DFT results

* rhombohedral ScLa$_{2}$FeO$_{6}$ in R$\bar{3}$, rhombohedral: PBE (remark: not the ground state; doubtful: it includes the strain energy of another functional's geometry) E$_{form}$ -2.88 eV atom⁻¹
* Nb2Cr2CN in P4mm: PBE (remark: doubtful: it includes the strain energy of another functional's geometry) E$_{form}$ -0.62 eV atom⁻¹
* hexagonal KBa$_{3}$ in P6$_{3}$/mmc, hexagonal: RPBE E$_{form}$ 0.21 eV atom⁻¹
* monoclinic ordered Sn$_{0.25}$Si$_{0.75}$ in P2$_{1}$/m, monoclinic: RPBE (remark: doubtful: it includes the strain energy of another functional's geometry) E$_{form}$ 0.19 eV atom⁻¹
* tetragonal Cd$_{2}$Sn$_{2}$Hg$_{4}$Te$_{7}$S in I4/mmm, tetragonal: SevenNet-l3i5 (machine-learned potential) E$_{form}$ -0.16 eV atom⁻¹
* Ge5S2Te3 in Cm: PET-OMAD-S (machine-learned potential) E$_{form}$ -0.15 eV atom⁻¹
* RuOs3GeSn3 in P1: PBE E$_{form}$ 0.44 eV atom⁻¹
* monoclinic ZrInC$_{2}$ in P2/m, monoclinic: PBEsol E$_{form}$ 0.40 eV atom⁻¹
* monoclinic Hf$_{3}$Ti$_{2}$MoN$_{6}$ in Pm, monoclinic: r2SCAN E$_{form}$ -1.71 eV atom⁻¹
* BiSc$_{2}$SbSe$_{2}$Te$_{4}$, free-standing 2D crystal: PET-OMAD-S (machine-learned potential) E$_{form}$ -0.77 eV atom⁻¹
* Sr5Si2Se in P4/mmm: r²SCAN+rVV10 (remark: doubtful: it includes the strain energy of another functional's geometry) E$_{form}$ -0.72 eV atom⁻¹
* B2NP in P3m1: WC (remark: doubtful: it includes the strain energy of another functional's geometry) E$_{form}$ -0.32 eV atom⁻¹
* CoWP in Pnma: PBE E$_{form}$ -0.45 eV atom⁻¹
* monoclinic HfTiSiGe in Pm, monoclinic: PBEsol E$_{form}$ -0.76 eV atom⁻¹
* trigonal TiSSe in P3m1, trigonal: PBE+D3(BJ) E$_{form}$ -1.28 eV atom⁻¹
* monoclinic LuScY$_{2}$O$_{6}$ in Cm, monoclinic: MACE-MPA-0 (machine-learned potential) E$_{form}$ -3.63 eV atom⁻¹
* In4As2PSb in P-42m: PBEsol E$_{form}$ -0.14 eV atom⁻¹
* rhombohedral WO$_{2}$ in R3m, rhombohedral: LDA (remark: doubtful: it includes the strain energy of another functional's geometry) E$_{form}$ -2.28 eV atom⁻¹; vs experiment: WO2 (P21/c): formation enthalpy = -1.97 eV/atom (298 K)
* Sn2PbGeSi4O16 in Cm: r2SCAN E$_{form}$ -2.13 eV atom⁻¹
* MgSc2S4 in Fd-3m: r2SCAN E$_{form}$ -2.07 eV atom⁻¹
* cubic CsRbSnBr$_{6}$ in F$\bar{4}$3m, cubic: TPSS (remark: doubtful: it includes the strain energy of another functional's geometry) E$_{form}$ -1.36 eV atom⁻¹
* orthorhombic ordered Sn$_{0.5}$Si$_{2.5}$C in Amm2, orthorhombic: PBEsol E$_{form}$ 0.36 eV atom⁻¹
* ordered GaTe0.25S0.25Se0.5 in P3m1, #156: PBE+D3 E$_{form}$ -0.53 eV atom⁻¹
* rhombohedral SnBiSbTe$_{4}$ in R3m, rhombohedral, free-standing 2D crystal, 1 layer: PET-MAD-S 1.6 (machine-learned potential) (remark: doubtful: it includes the strain energy of another functional's geometry) E$_{form}$ -0.22 eV atom⁻¹
* orthorhombic MnFe$_{2}$Pt$_{3}$Ni$_{6}$ in Pmm2, orthorhombic: RPBE (remark: doubtful: it includes the strain energy of another functional's geometry) E$_{form}$ -0.18 eV atom⁻¹
* GaAlO3 in R3c: SevenNet-0+D3(BJ) (machine-learned potential) E$_{form}$ -2.54 eV atom⁻¹
* rhombohedral PbTl$_{2}$GeTe$_{2}$ in R3m, rhombohedral, free-standing 2D crystal, 1 layer: PET-OMat-S (machine-learned potential) (remark: doubtful: it includes the strain energy of another functional's geometry) E$_{form}$ 0.03 eV atom⁻¹
* monoclinic InGaAlAs$_{3}$ in Pm, monoclinic: PET-OMat-S (machine-learned potential) E$_{form}$ -0.33 eV atom⁻¹
* orthorhombic CaI$_{2}$ in Pnnm, orthorhombic: SevenNet-0 (machine-learned potential) E$_{form}$ -1.75 eV atom⁻¹; vs experiment: CaI2 (P-3m1): formation enthalpy = -1.86 eV/atom (298 K)
* trigonal SnGe$_{2}$Se$_{2}$Te in P3m1, trigonal: optB88-vdW (remark: doubtful: it includes the strain energy of another functional's geometry) E$_{form}$ -0.28 eV atom⁻¹
* hexagonal NbSe$_{2}$ in P6$_{3}$/mmc, hexagonal: vdW-DF-cx (remark: doubtful: it includes the strain energy of another functional's geometry) E$_{form}$ -0.87 eV atom⁻¹
* orthorhombic HfTiN$_{2}$Cl$_{2}$ in Pmm2, orthorhombic, free-standing 2D crystal, 1 layer: MACE-MPA-0 (machine-learned potential) (remark: doubtful: it includes the strain energy of another functional's geometry) E$_{form}$ -1.76 eV atom⁻¹